{"formula": "amorphous-phase InGaZnO4", "case": "Zn atom (bonded to 5 O; 3.53 Å from the defect) at an O vacancy holding one H (charge -1; as H on metal; the missing O was bonded to 3 In and 1 Ga; nearest metals Ga at 1.5 Å, Zn at 1.9 Å, Ga at 2.2 Å, Zn at 3.2 Å and Ga at 3.3 Å)", "xc": "r²SCAN", "remark": "not checked against measurements; a learned potential made the glass; metals trap two of the electrons, and in HSE06 such forms are almost never as stable as charge +1; without the cell's charged background, about 0.2 eV higher per unit of positive charge; with the core hole its sign may differ", "Zn 1s binding energy shift without final-state effects, relative to the Zn average in the defect-free film [eV]": -0.06, "initial-state Zn 1s core-level shift (CLS) from the same atom's binding energy in the pristine structure [eV]": 0.02}
{"formula": "a-In–Ga–Zn–O with cation ratio In:Ga:Zn = 1:3:6", "case": "Zn atom (bonded to 5 O; to 4 O without the defect; 3.95 Å from the defect) at an O vacancy holding one H (charge -1; as H on metal; the missing O was bonded to 1 In, 1 Ga and 1 Zn; nearest metals Ga at 2.1 Å, Zn at 2.3 Å, Zn at 3.1 Å, In at 3.4 Å and Zn at 3.5 Å)", "xc": "r²SCAN", "remark": "not checked against measurements; a learned potential made the glass; it may ionize in a larger cell; metals trap two of the electrons, and in HSE06 such forms are almost never as stable as charge +1; without the cell's charged background, about 0.2 eV higher per unit of positive charge; with the core hole its sign may differ", "Zn 1s binding energy shift without final-state effects, relative to the Zn average in the defect-free film [eV]": -0.29, "initial-state Zn 1s core-level shift (CLS) from the same atom's binding energy in the pristine structure [eV]": -0.33}
{"formula": "amorphous Ga-Zn-O with Ga:Zn = 1:1", "case": "Zn atom (bonded to 4 O; 2.75 Å from the defect) at interstitial H (charge +1; as a hydroxyl; nearest metals Ga at 2.4 Å, Ga at 2.5 Å, Ga at 2.5 Å, Zn at 2.6 Å and Zn at 2.7 Å)", "xc": "r²SCAN", "remark": "not checked against measurements; a learned potential made the glass; without the cell's charged background, about 0.2 eV higher per unit of positive charge; with the core hole its sign may differ", "Zn 1s binding energy shift without final-state effects, relative to the Zn average in the defect-free film [eV]": -0.07, "initial-state Zn 1s core-level shift (CLS) from the same atom's binding energy in the pristine structure [eV]": 0.28}
{"formula": "amorphous In-Ga-Zn oxide (In:Ga:Zn = 1:1:2)", "case": "Zn atom (bonded to 5 O; 3.93 Å from the defect) at an O vacancy (charge 0; the missing O was bonded to 2 In and 2 Zn; nearest metals Zn at 1.7 Å, In at 1.8 Å, In at 2.5 Å, Zn at 2.6 Å and Zn at 3.5 Å)", "xc": "r²SCAN", "remark": "not checked against measurements; a learned potential made the glass; with the core hole its sign may differ", "Zn 1s binding energy shift without final-state effects, relative to the Zn average in the defect-free film [eV]": -0.07, "initial-state Zn 1s core-level shift (CLS) from the same atom's binding energy in the pristine structure [eV]": -0.06}